optB86b-vdW on r2SCAN geometries run on silver (Fm-3m), Ru in solid solution (remark: the same calculation in r2SCAN missed its lab check on differences between solutes) finished: equilibrium activation enthalpy of vacancy-assisted diffusion, with its most stable site as the zero of energy = 2.22 eV
DFT-r2SCAN run on hafnium (P63/mmc), Nb in solid solution (remark: this method missed its lab check on differences between solutes) finished: equilibrium activation enthalpy of vacancy-assisted diffusion, with its most stable site as the zero of energy = 3.23 eV
DFT-r2SCAN run on molybdenum (Im-3m), La in solid solution (remark: this method missed its lab check on differences between solutes) finished: equilibrium activation enthalpy of vacancy-assisted diffusion, with its most stable site as the zero of energy = 4.03 eV
RPBE on r2SCAN geometries run on zirconium (P63/mmc), Re in solid solution (remark: the same calculation in r2SCAN missed its lab check on differences between solutes) finished: equilibrium activation enthalpy of vacancy-assisted diffusion, with its most stable site as the zero of energy = 2.78 eV
RPBE on r2SCAN geometries run on W (Pm-3n), dissolved Bi (remark: the same calculation in r2SCAN missed its lab check on differences between solutes) finished: equilibrium activation enthalpy of vacancy-assisted diffusion, with its most stable site as the zero of energy = 5.46 eV
RPBE on r2SCAN geometries run on aluminum (Fm-3m), Hf in solid solution (remark: the same calculation in r2SCAN missed its lab check on differences between solutes) finished: equilibrium activation enthalpy of vacancy-assisted diffusion, with its most stable site as the zero of energy = 1.78 eV
RPBE on r2SCAN geometries run on gold (Fm-3m), Li in solid solution (remark: the same calculation in r2SCAN missed its lab check on differences between solutes) finished: equilibrium activation enthalpy of vacancy-assisted diffusion, with its most stable site as the zero of energy = 0.80 eV